Within BLYP, SnGaAg2Sr(010) surface (Imm2) (9.0 Å thick film) is found to have a density of states within about 0.2 eV of the Fermi energy of 0.565 states/eV per atom.
Within DFT (r2SCAN), NbScGe(001) surface (P4/nmm) (7.4 Å thick film) is found to have a work function φ of 2.48 eV.
Pd2P(111) surface (Fm-3m) (19.6 Å thick film) was studied in PET-OMat-S (machine-learned potential), where its E_surf equals 0.59 J/m^2.
Within MS-B86bl, Sn6Pb6S8TeSe3 (Cm) (remark: doubtful: it includes the strain energy of another functional's geometry) is found to have a formation energy referenced to the P3m1 phases of Pb3Sn3S4Se2 and Pb3Sn3S4Te2 of 3.641 meV per atom.
The neutral In vacancy in ordered In0.25Ga0.25Al0.5N (Amm2) (32 atoms/cell) was studied in SCAN+rVV10, where its total spin magnetic moment of the cell equals 3 Bohr magnetons and its largest on-site spin moment equals 0.542 Bohr magnetons.
Within MVS, Sc at the Ti position in TiHfSi (P31m) (1 of 9 replaced) is found to have a density of states within about 0.4 eV of the Fermi energy of 0.563 states/eV per atom.
Within hybrid DFT (HSE06), the (100) surface of stannite Cu2HgGeTe4 (I-42m) (6.1 Å film) is found to have an electron affinity χ of 4.27 eV.
Within DFT (PBEsol), In2SrP2(11-20) surface (R-3m) (8.2 Å thick film) is found to have a theoretical VBM–CBM gap of 0.49 eV.
Within hybrid DFT (HSE06), the neutral In vacancy in GaIn2P2As (I-4m2) (30-atom simulation cell, with respect to the elemental phases) (remark: doubtful: it includes the strain energy of another functional's geometry) is found to have a formation energy of 4.24 eV.
Within DFT (r2SCAN), CuAg7(100) surface (Cmmm) (15.5 Å thick film) is found to have an E_surf of 1.08 J/m^2.
Ge at the Si position in PdCo2Si2 (P4/mbm) (1 of 12 replaced) was studied in DFT (r2SCAN), where its unit-cell edge length a equals 6.643 Å, its unit-cell edge length c equals 2.632 Å, its mean dopant-site bond length (CN = 11) equals 2.512 Å and its change in average atomic volume equals 0.831 %.
NbBaAs (P4/nmm) was studied in hybrid DFT (HSE06), where its density of states within about 0.4 eV of the Fermi energy equals 0.330 states/eV per atom.
In2Ir (I4/mcm) was studied in PET-OMat-S (machine-learned potential), where its compression modulus equals 87 GPa.
Within DFT (LDA), SnKBr3(100) surface (Cmcm) (6.4 Å thick film) is found to have a theoretical lowest direct band-gap energy E_dir of 1.120 eV.
The (100) surface of Zr2Pt2Ga (C2/c) (4.4 Å film) was studied in DFT (LDA) (remark: doubtful: it includes the strain energy of another functional's geometry), where its E_surf equals 2.21 J/m^2.
W at the Ta position in L12 Co3Ta (Pm-3m) (with 25% tungsten) was studied in hybrid DFT (HSE06), where its density of states within about 0.4 eV of the Fermi energy equals 0.451 states/eV per atom.